Calculations on the gas-phase dissociative ionization e⁻ + ZrCl3(NMe2) → ZrCl3⁺ + NMe2 + 2 e⁻ with r²SCAN-D4//ωB97X-D3(BJ) (remark: not checked against measurements) yield a thermochemical threshold E_th(0 K) of 11.46 eV.

With r²SCAN-D4//ωB97X-D3(BJ), we obtain for the gas-phase DI channel e⁻ + GeH₂ → 2e⁻ + GeH⁺ + H (remark: not checked against measurements) a thermochemical threshold E_th(0 K) of 10.84 eV.

With CCSD(T)//ωB97X-D3(BJ), we obtain for the gas-phase dissociative ionization e⁻ + SiMe(OH) → SiMe + OH⁺ + 2 e⁻ (remark: not checked against measurements) a thermochemical threshold E_th(0 K) of 18.17 eV.

Calculations on the gas-phase DI channel e⁻ + CFBr₃ → 2e⁻ + CBr₃⁺ + F with B2GP-PLYP-D3(BJ)//ωB97X-D3(BJ) (remark: this method's mean absolute error is over its lab check's limit) yield a thermochemical threshold E_th(0 K) of 12.06 eV.

Calculations on the gas-phase ion-pair formation e⁻ + BBrI2 → BBrI⁺ + I⁻ + e⁻ with PBE0-D3(BJ)//ωB97X-D3(BJ) (remark: not checked against measurements) yield a thermochemical threshold E_th(0 K) of 7.42 eV.

Calculations on the Cl-loss channel forming B(CF₃)Cl⁻ in DEA to gaseous B(CF₃)Cl₂ with ωB97M-V//ωB97X-D3(BJ) (remark: not checked against measurements; a ground state's spin is unsure) yield a thermochemical threshold E_th(0 K) of 3.70 eV.

With ωB97M-V//ωB97X-D3(BJ), we obtain for the gas-phase dissociative electron attachment e⁻ + ZnMe(O2CH) → ZnMe + O2CH⁻ (remark: not checked against measurements) a thermochemical threshold E_th(0 K) of 1.18 eV.

With B2GP-PLYP-D3(BJ)//ωB97X-D3(BJ), we obtain for the gas-phase dissociative electron attachment e⁻ + YEtCl2 → YCl2 + C2H5⁻ (remark: not checked against measurements) a thermochemical threshold E_th(0 K) of 3.05 eV.